Crystal	System	Functional	Remark	Binding energy of H relative to interstitial H at 5.3 Å into the amorphous In3GaZn2O8, positive for bound, E_F at the a-In3GaZn2O8 VBM [eV]	Binding energy of H relative to interstitial H at 5.3 Å into the amorphous In3GaZn2O8, positive for bound, E_F at the a-In3GaZn2O8 midgap [eV]	Binding energy relative to interstitial H 5.3 Å into amorphous In3GaZn2O8, bound positive, Fermi level at the amorphous In3GaZn2O8 conduction band edge [eV]
near-interface Ge_In plus H in an a-Al2O3/a-In3GaZn2O8 stack	z = 2.3 Å into amorphous In3GaZn2O8, with z = 0 at interface 1	r2SCAN	one site in one model; not checked against measurements	-0.16	-0.16	-0.16